Simulation summary

Mg3In2S6 [R3, rhombohedral] / the study of doping limits (r2SCAN+rVV10, against HSE06's band edges) / EC − EF at the n-type doping limit 0.26 eV
Sr2La2MgTi3O12 [P1] / the study of doping limits (r2SCAN, against HSE06's band edges) / EC − EF at the n-type doping limit 0.54 eV / p-type dopability limit above the valence band edge 1.99 eV
CaSb2Te4 [R-3m] / the study of doping limits (r2SCAN+rVV10, against HSE06's band edges) / EC − EF at the n-type doping limit 0.69 eV / p-type dopability limit above the valence band edge 0.37 eV
Na3BN2 [P2_1/c, monoclinic] / the study of doping limits (r2SCAN+rVV10, against HSE06's band edges) / EC − EF at the n-type doping limit -0.12 eV / p-type dopability limit above the valence band edge 0.88 eV / larger of the doping-limit offsets EC − E_lim(n) and E_lim(p) − EV 0.88 eV
Cu2CdSnSe3S [Cm, monoclinic] / the study of doping limits (r2SCAN+rVV10, against HSE06's band edges) / EC − EF at the n-type doping limit 0.13 eV / p-type dopability limit above the valence band edge 0.08 eV
Bi6WO12 [R-3, rhombohedral] / the study of doping limits (r2SCAN+rVV10, against HSE06's band edges) / EC − EF at the n-type doping limit 1.10 eV / p-type dopability limit above the valence band edge 0.90 eV
CdAlBiTe [R3m] / the study of doping limits (r2SCAN+rVV10, against HSE06's band edges) / EC − EF at the n-type doping limit -0.40 eV
Be2Si2As3P [C2] / the study of doping limits (r2SCAN, against HSE06's band edges) / EC − EF at the n-type doping limit 0.02 eV / p-type dopability limit above the valence band edge -0.27 eV